Pd-Ag-Ga compound Pd2AgGa2 (space group P4/mbm) by r²SCAN -> states at the Fermi level per eV per atom of its element (Pd 4d) 0.23, states at the Fermi level per eV per atom of its element (Ag 4d) 0.038, states at the Fermi level per eV per atom of its element (Ga 4s) 0.052, states at the Fermi level per eV per atom of its element (Ga 4p) 0.36
V3Se2S2 (space group C2/m) by r²SCAN -> largest spin moment within a sphere 1.85 μB
calcium platinum germanide (Ca3Pt2Ge4) (space group C2/m) by r²SCAN -> electrons per atom (filled shells, Pt 5d) 9.1, band centre from the Fermi level (filled shells, Pt 5d) -3.74 eV, electrons per atom (filled shells, Ge 4s) 1.6, band centre from the Fermi level (filled shells, Ge 4s) -8.69 eV, electrons per atom (filled shells, Ge 4p) 3.2, band centre from the Fermi level (filled shells, Ge 4p) -3.03 eV
Ba-Ca-Mg-Au compound BaCaMgAu2 (space group I-4m2) by r²SCAN -> nearest neighbours (Au–Au) 2.90 Å, nearest neighbours (Ca–Au) 2.95 Å, nearest neighbours (Mg–Au) 2.95 Å, nearest neighbours (Ba–Au) 3.58 Å